Calculated properties

Task: estimate the DFT (r2SCAN) result for wurtzite-structure Al0.75Sc0.25N containing 4.17 at.% zinc and 4.17 at.% hafnium relative to total cations (cell and ions relaxed to zero stress, one Al32Sc12Hf2Zn2N48 SQS cell, single ferroelectric domain) (remark: not checked against measurements).
Answer: e33 piezoelectric coefficient 2.25 C m⁻², e31 piezoelectric coefficient -0.67 C m⁻², e15 piezoelectric coefficient -0.27 C m⁻² and effective thin-film piezoelectric coefficient e31,f -1.91 C m⁻²

Q: What does DFT (r2SCAN) give for an In atom (bonded to 5 O; 2.74 Å from the defect) at interstitial H (charge -1; as a hydroxyl; nearest metals Zn at 2.6 Å, In at 2.7 Å, In at 2.7 Å, Zn at 2.9 Å and In at 2.9 Å) in amorphous In-Ga-Zn oxide (In:Ga:Zn = 2:1:2) (remark: such values missed their lab check, which had only other elements; a learned potential made the glass; it may ionize in a larger cell; metals trap two of the electrons, and in HSE06 such forms are almost never as stable as charge +1)?
A: The ¹¹⁵In nuclear quadrupole coupling constant (C_Q) is 230 MHz and the electric-field-gradient (EFG) asymmetry η is 0.79.

Q: What does hybrid DFT (HSE06) give for N on As's site in In3AlAs4 in P-43m (an ordered alloy)?
A: The nearest-neighbour distance dNN of N (neighbour: Al), charge 0 is 1.93 Å and the Δr(N) from the lattice site, q = 0 is 0.06 Å.

Task: estimate the CCSD(T)//ωB97X-D3(BJ) result for the Ru⁺ + F + 2e⁻ channel of gas-phase RuF electron ionization (remark: not checked against measurements; an atom's spin-orbit lowering may be too small).
Answer: thermochemical onset at 0 K 11.47 eV

Task: estimate the ωB97M-V//PBE0-D3(BJ) result for the gas-phase reaction TaBr5 + NH3 → TaBr4(NH2) + HBr (remark: not checked against measurements; the barrier from the reactants' complex may be much higher).
Answer: enthalpy of activation, ΔH‡, at T = 298 K for a single step, with separated reactants as the zero of enthalpy 27.4 kJ mol⁻¹, Gibbs free energy of activation at 298 K and 1 bar (one step, relative to separated reactants) 72 kJ mol⁻¹, Gibbs free energy of activation at 500 K and 1 bar (one step, relative to separated reactants) 103 kJ mol⁻¹ and Gibbs free energy of activation at 700 K and 1 bar (one step, relative to separated reactants) 135 kJ mol⁻¹

Q: What does PBEsol + non-self-consistent spin-orbit coupling give for an unsupported (111) film with a thickness of 2.26 nm, made of Pt (platinum) in Fm-3m (10-layer slab)?
A: The electronic density of states at the Fermi energy, N(EF) is 1.85 states/(eV atom).

Task: estimate the hybrid DFT (HSE06) result for interstitial C near the interfaces of SiO2 on 4H-SiC(0001) and (000-1) (2.1 Å into the amorphous SiO2 from interface 1, the Si face, (0001), of 4H-SiC against SiO2, bonded to 1 O at charge +2, bonded to 1 H + 1 O + 1 Si at charge -1) (remark: one site in one model; the defect moves or rebonds away from this site).
Answer: net magnetic moment (spin only) in charge state 0 0.00 μB, closest-neighbor bond length of the C atom, to H, charge state 0 1.092 Å and atomic charge of C in the intrinsic atomic orbital basis, charge state 0 -0.02 e

Task: estimate the DFT (r2SCAN) result for an O atom (bonded to 2 In and 1 Zn; 2.92 Å from the defect) at an O vacancy (charge 0; the missing O was bonded to 2 In, 1 Ga and 1 Zn; nearest metals Zn at 1.8 Å, Ga at 1.9 Å, In at 2.6 Å, In at 2.6 Å and Ga at 3.3 Å) in amorphous InGaZnO4 with a low mass density of 4.75 g cm⁻³ (remark: such values missed their lab check; a learned potential made the glass; the sign means little, as η is near 1).
Answer: ¹⁷O NMR quadrupolar coupling parameter C_Q 5.15 MHz and electric-field-gradient (EFG) asymmetry η 0.90

Task: estimate the rev-vdW-DF2 result for cyclo-CCHCHCHCH adsorbed on Ru(10-11) (remark: this method missed its lab check).
Answer: formation energy relative to CH4(g) and H2(g) 3.95 eV

Task: estimate the DFT (r2SCAN) result for a Ga atom (neighbours O at 1.85, 1.88, 1.92 and 2.00 Å; nearest metal Ga at 3.18 Å; 1.77 Å from the defect) at an O vacancy (charge +1; the missing O was bonded to 1 In and 2 Ga; nearest metals Ga at 1.8 Å, In at 2.0 Å, Ga at 2.5 Å, Ga at 3.4 Å and Ga at 3.5 Å) in amorphous In-Ga-O with In:Ga = 1:5 (remark: not checked against measurements; a learned potential made the glass; this method's Ga and In couplings were 30 to 70% too small in two measured radicals; the isotropic part lacks core polarization).
Answer: A_iso(⁶⁹Ga) 516 MHz, ⁶⁹Ga hyperfine tensor principal component with the smallest absolute value 501 MHz, ⁶⁹Ga hyperfine principal value (intermediate in magnitude) 503 MHz and principal ⁶⁹Ga hyperfine coupling constant of largest magnitude 544 MHz

Q: What does binary-encounter-Bethe (BEB) theory on Hartree-Fock orbitals with an ωB97M-V threshold give for gaseous VCl3(SMe) (name: trichloro(methanethiolato)vanadium) (remark: not checked against measurements; Hartree-Fock's electronic state may differ from DFT's)?
A: The peak electron-impact total ionization cross section (TICS) is 17.9 Å² and the energy of the electron-impact ionisation cross-section maximum is 73 eV.

Q: What does LAK + defect scattering theory give for the point defect Cl_i in MoSi2 (molybdenum disilicide) in I4/mmm (remark: not checked against measurements; only the initial slope, as a whole at.% may add far less; may not be converged with the cell's size)?
A: The average residual resistivity per at.% over crystal directions, dilute limit is 79.6 μΩ cm per at.%.

Task: estimate the rev-vdW-DF2 result for the dissociation of adsorbed SiH3CH3 into adsorbed CH3 and SiH3 on Si-terminated C49 TiSi2(021) (lattice parameters a < c < b).
Answer: length of the breaking C-Si bond in the transition state 2.29 Å, abs(ν_imag) at the TS, rigid slab 401 cm^-1, q_ads(TS), net Bader charge -0.36 e and zero-point energy correction to the forward activation energy -0.06 eV

Task: estimate the r²SCAN-D4//ωB97X-D3(BJ) result for the unimolecular decomposition of CF3CH2I(g) to CH2ICF2(g) and F(g) (parent molecule: 1,1,1-trifluoro-2-iodoethane) (remark: not checked against measurements).
Answer: bond dissociation energy (BDE) at 0 K 4.97 eV

Task: estimate the optB88-vdW//rev-vdW-DF2 result for Co(PF3)2* → Co(PF3)* + PF3* on Co/Si-terminated CoSi(100) (remark: this method puts whole depositions too far uphill; a bond is so stretched that an adsorbate may be little more than its pieces).
Answer: reaction energy for separately adsorbed reactants and products -0.04 eV

Q: What does B2GP-PLYP-D3(BJ)//ωB97X-D3(BJ) give for dissociative electron attachment to gas-phase Mo(CO)5(OH2) producing Mo(CO)5⁻ and H2O (remark: not checked against measurements)?
A: The thermochemical onset at 0 K is -1.13 eV.

Task: estimate the RPBE//rev-vdW-DF2 result for the reaction 2 Ru(tmm)(CO)3(g) + 7 SiH2Cl2(g) → Ru2Si3(s) + 4 SiCl2(g) + 4 C2H2(g) + 6 CO(g) + 6 H2(g) + 6 HCl(g) (tmm: trimethylenemethane) (remark: this method missed its lab check, putting depositions too far uphill).
Answer: ZPE-uncorrected reaction energy (electronic energies only) 19.50 eV, Gibbs free energy change at 200 °C for gaseous reactants and products each at 1 bar 6.68 eV, Gibbs free energy change at 300 °C for gaseous reactants and products each at 1 bar 4.32 eV and Gibbs free energy change at 400 °C for gaseous reactants and products each at 1 bar 1.95 eV

Task: estimate the RPBE//rev-vdW-DF2 result for the reaction HI* → H* + I* on Mo(110) precovered with 6.2 I per nm² (1.12 nm² cell) (remark: the clean surface's value is doubtful).
Answer: transition-state destabilisation relative to the clean surface, both energies referenced to the gas (positive = less stable) 1.03 eV

Task: estimate the HSE06 on r²SCAN+rVV10 geometries result for the antipolar Pbca phase of Hf0.5Zr0.5O2 with 6.25% C substitution on the cation sublattice (zero external stress, random alloy modelled by one Hf15Zr15C2O64 SQS) (remark: not checked against measurements).
Answer: computed electronic band gap (counting any defect levels) 5.25 eV

Task: estimate the B3LYP-D4/C-PCM result for the third transition state in the aqueous cleavage of the Si-N bond of SiF3-N(SiH3)2 (a cluster model of silicon nitride) by HF2⁻ with NH4⁺ (3 further explicit waters, etchant at 1 mol/L, its parts already together, associative path; at this point: 2 H transfers).
Answer: Si–N(leaving group) distance 1.874 Å and imag. freq. (abs. value) 471 cm^-1

Task: estimate the optB88-vdW//rev-vdW-DF2 result for the reaction 2 TaCl5(g) + 6 [Al(CH3)2Cl]2(g) → Ta2Al(s) + 11 Al(CH3)Cl2(g) + 13 CH3(g) (remark: this method missed its lab check, putting depositions too far uphill).
Answer: ZPE-uncorrected reaction energy (electronic energies only) 28.52 eV, Gibbs free energy change at 200 °C for gaseous reactants and products each at 1 bar 15.09 eV, Gibbs free energy change at 300 °C for gaseous reactants and products each at 1 bar 12.63 eV and Gibbs free energy change at 400 °C for gaseous reactants and products each at 1 bar 10.20 eV

Q: What does LDA on r²SCAN+rVV10 geometries give for an unsupported 8-cation-layer (011) slab cleaved from ferroelectric o-ZrO2 (Pca21) (P along c, adsorption of 1 NH2⁻ on the P+ surface and 1 H⁺ on the P− surface per 38 Å²) (remark: not checked against measurements; rough, as the bare film leaves this phase)?
A: The NH3 adsorption energy per pair of charges placed on the faces, relative to the clean slab (negative if exothermic) is -0.415 eV.

Task: estimate the RPBE//rev-vdW-DF2 result for the reaction 4/3 RuAl(s) + Al(CH3)2Cl(g) → 2/3 Ru2Al3(s) + 1/3 AlCl3(s) + 1/2 C(s) + 3/2 CH4(g) (remark: this method missed its lab check, putting depositions too far uphill).
Answer: ZPE-uncorrected reaction energy (electronic energies only) -1.16 eV, Gibbs free energy change at 200 °C for gaseous reactants and products each at 1 bar -0.98 eV, Gibbs free energy change at 300 °C for gaseous reactants and products each at 1 bar -0.95 eV and Gibbs free energy change at 400 °C for gaseous reactants and products each at 1 bar -0.91 eV

Q: What does hybrid DFT (HSE06) give for the (Zn_Si–Zn_Si) defect complex in diamond cubic silicon in Fd-3m (charge state +1, total spin 1/2, point group close to C2h) (remark: probably depends on the cell's size; sensitive to the k-mesh)?
A: The net unpaired spin on all silicon atoms combined is 0.89 electrons and the net unpaired spin on all zinc atoms combined is 0.11 electrons.

Task: estimate the r²SCAN-D4//ωB97X-D3(BJ) result for the gas-phase dissociative ionization e⁻ + WCl3(OH) → WCl2(OH)⁺ + Cl + 2 e⁻ (remark: not checked against measurements; a ground state's spin is unsure).
Answer: thermochemical onset at 0 K 11.45 eV

Q: What does optB88-vdW//rev-vdW-DF2 give for SiH3Br adsorbed on Si-terminated NbSi2(10-12) (remark: the same calculation in rev-vdW-DF2 missed its lab check on binding energies)?
A: The ΔG_ads (harmonic approximation, 200 °C, 10 Pa) is 0.38 eV, the ΔG_ads (harmonic approximation, 300 °C, 10 Pa) is 0.64 eV and the ΔG_ads (harmonic approximation, 400 °C, 10 Pa) is 0.89 eV.

Task: estimate the r²SCAN+rVV10 result for Ti(NMe2)4 adsorbed on bare Ge(100), with buckled dimers (p(2×2)) (coverage 0.78 × 10¹⁴ cm⁻², molecular state).
Answer: adsorbate net charge from Bader analysis 0.04 e and adsorption-induced vacuum level shift -1.50 eV

Task: estimate the ωB97X-D3(BJ) result for gaseous Se(CF3)2⁺ (doublet, cation of: bis(trifluoromethyl)selenium).
Answer: zero-point vibrational energy 0.792 eV

Task: estimate the DFT (PBEsol) result for t-Hf0.5Zr0.5O2:Gd (P42/nmc) with 6.25% Gd on the cation sublattice and 1.56% charge-compensating V_O on the O sublattice (polar-phase (111) in-plane lattice, ε∥ = 0%, this phase in its lowest-energy epitaxial orientation, single quasirandom Hf15Zr15Gd2O63 supercell) (remark: not checked against measurements; the tetragonal cell is distorted, and is tetragonal only on average).
Answer: smallest pseudocubic lattice constant 5.098 Å, median of the three pseudocubic lattice parameters 5.115 Å and length of the longest pseudocubic cell edge 5.150 Å

Task: estimate the B2GP-PLYP-D3(BJ)//ωB97X-D3(BJ) result for Br⁻ production by DEA to gas-phase GeF2Br with GeF2 as the neutral fragment (remark: not checked against measurements).
Answer: thermochemical onset at 0 K -2.15 eV

Q: What does rev-vdW-DF2 give for an antiparallel bilayer of PtSe2 on SnS2 in AbC CbA stacking (stacking listed bottom to top, anions in uppercase, layers strained to a common in-plane lattice constant) (remark: not checked against measurements; sensitive to the choice of valence shells)?
A: The relative energy ΔE (reference: AbC AcB stacking) is 88.35 meV per unit cell and the vdW gap d_vdW (atomic plane to atomic plane) is 3.657 Å.

Q: What does r²SCAN ΔSCF give for interstitial Ru in monoclinic HfO2 in P21/c (charge 0, atom: Hf with 7 O at 2.13 to 2.26 Å and 1 Ru at 2.46 Å, 2.5 Å from the defect) (remark: such values missed their lab check, which had only other elements; the frozen core may make Hf's shifts 10 to 20% too large; less sure, as charge may have moved towards the hole)?
A: The Hf 4f binding energy shift with respect to the pristine bulk is -0.70 eV and the final-state contribution to the Hf 4f core-level shift relative to the perfect crystal is -0.42 eV.